Calculated properties

clean Ge(100)-p(2×2) surface with asymmetric dimers, surface Ge atom (bonded to 3 Ge, and to Cl of the adsorbate; 0.7 Å below the adsorbate-free surface's top heavy atom) beside intact adsorbed Si2Cl6, adsorbed at an areal density of 0.78/nm² by HSE06 ΔSCF on r2SCAN+rVV10 geometries (remark: its lab check passed, but had no case like this; a 3p hole stands in for the 3d one; at best metastable, as a reacted form is lower) => Ge 3d5/2 core-level binding energy (CLBE, from the surface's pre-adsorption vacuum level, aligned to one measured peak) 34.48 eV, Ge 3d5/2 BE shift from the substrate signal 0.66 eV
(OH + H)/Si0.5Ge0.5(100) (Si–OH and Ge–H on each dimer, alternate sides of the row), surface Ge atom (bonded to O, 2 Si and Ge; 3.0 Å below the adsorbate-free surface's top heavy atom) beside intact adsorbed RuO4, adsorbed at an areal density of 0.82/nm² by PBEsol ΔSCF on r2SCAN+rVV10 geometries (remark: its lab check passed, but had no case like this; one random arrangement of the alloy; a 3p hole stands in for the 3d one; at best metastable, as a reacted form is lower; a bond of the surface opens) => Ge 3d5/2 core-level binding energy (CLBE, from the surface's pre-adsorption vacuum level, aligned to one measured peak) 34.22 eV, Ge 3d5/2 BE shift from the substrate signal 0.85 eV